First-principles data

When chalcopyrite LiInTe2 (I-42d) is calculated with PBEsol, the static permittivity is 10.0. Experimentally, it has a static permittivity of 7.9 (tetragonal).
We ran MACE-MPA-0 (machine-learned potential) on Ba3 Bi2 (R-3c) and found that its bulk modulus is 17 GPa.
When C3 Cr2 V2 (C2/m) is calculated with optB88-vdW, the density of states within about 0.2 eV of the Fermi level is 0.672 states/eV per atom.
We ran rVV10 on Co1 Pt5 Zn4 (P4/mmm) and found that its energy of formation is -0.42 eV/atom.
We ran PBE0 on Mg4Sn3S7 (Imm2) and found that its calculated band gap is 1.22 eV.
We ran r2SCAN on Cd2 S5 Te1 Zn4 (P3) and found that its mean electron mass is 0.17 m_e.
We ran r2SCAN on Al1 B3 P4 (Amm2) and found that its shear modulus (Hill average) is 107.2 GPa, its Young's modulus (Hill average) is 254.0 GPa, its Poisson's ratio (Hill average) is 0.185, its Vickers hardness (empirical estimate) is 16.18 GPa and its longitudinal speed of sound in a polycrystal is 10.05 km/s.
When InWN3 (Pmc21) is calculated with PBEsol, the median energy of the optical transitions is 3.648 eV.
We ran WC on Ba3Mg3CdAu4 (Cm) and found that its density of states within about 0.4 eV of the Fermi level is 0.534 states/eV per atom.
We ran vdW-DF3-opt2 on Ca2 Ga1 Ir4 Si3 (P-4m2) and found that its density of states within about 0.2 eV of the Fermi level is 0.393 states/eV per atom.
We ran PBEsol on Ag3AuS6 (P1) and found that its calculated band gap is 0.00 eV.
We ran PBEsol on C1 Hf2 Se1 (P6_3/mmc) (+2.4% biaxial strain in the (0001) plane) and found that its volume is 16.0 Å³/atom.
When Ag3 Co2 Ru1 (P3m1) (on the lattice of RuNi3Co2) is calculated with rSCAN (remark: doubtful), the density of states within about 0.2 eV of the Fermi level is 0.779 states/eV per atom, the spin polarisation near the Fermi level is -6.30 % and the largest spin moment on one atom is 1.706 μB.
We ran PBEsol+DMFT on C1 Fe1 Si1 (C2/m) (remark: not the ground state) and found that its largest lasting moment of a d shell in the paramagnet is 0.367 μB, its largest instantaneous moment of a d shell is 1.674 μB and its mass enhancement of the quasiparticles is 1.605.
When Cr1 Rb1 Se2 (R-3m) is calculated with DD-PBE0, the net moment is 0.75 μB/atom.
We ran SCAN0 on S4 Sn1 Zr1 (P-4m2) (-3% uniaxial strain along [001], other dimensions held) and found that its calculated band gap is 2.72 eV.
We ran PBEsol on Ge4 Ti3 Zr2 (P2_1/c) (+2.4% biaxial strain in the (001) plane, other dimensions held) and found that its calculated band gap is 0.00 eV.
We ran SOGGA on Ag1 F1 Pb1 Te1 (P4/nmm) and found that its energy of formation is -0.95 eV/atom.
When Rb1 Sc5 Te8 (C2/m) (-2% uniaxial strain along [100]) is calculated with r2SCAN, the energy relative to the unstrained cell is 1.976 meV/atom and the uniaxial stress, positive in tension is -0.951 GPa.
When Ag8 Ta1 Zr1 (C2/m) is calculated with PET-MAD-S 1.6 (machine-learned potential), the bulk modulus is 126 GPa.
When Hf4 In1 Pt4 Sb2 Tl1 (I-4) is calculated with LDA, the hole mass (harmonic mean over directions) is 0.404 m_e.
We ran r2SCAN on Co1 Ta1 (P4/nmm) (on the lattice of TaRh) and found that its density of states within about 0.2 eV of the Fermi level is 0.851 states/eV per atom, its mean Fermi velocity is 2.638 10⁵ m/s, its spin polarisation near the Fermi level is -48.26 % and its largest spin moment on one atom is 1.661 μB.
We ran r2SCAN on Cd1 Mg1 O7 Zn5 (R3m) and found that its lattice constant a is 3.262 Å, its lattice constant c is 56.71 Å, its density is 5.489 g/cm³, its mean distance to the nearest neighbour is 1.979 Å, its shortest distance from Cd to its first shell of neighbours is 2.154 Å and its longest distance from Cd to its first shell of neighbours is 2.207 Å.
When Ca2SnPbAsP (P4mm) (+3% biaxial strain in the (001) plane) is calculated with r2SCAN, the volume is 28.6 Å³/atom.